DFT results

DFT-PBEsol predicts that NpAu2In [Fm-3m] has a PBEsol gap of the bands other than f, at the valence in the Hubbard-I limit of 0.0 eV.
DFT-PBEsol gives Na$_3$SmBr$_6$ [R$\bar{3}$] a PBEsol gap of the bands other than f, at the valence in the Hubbard-I limit of 4.2 eV.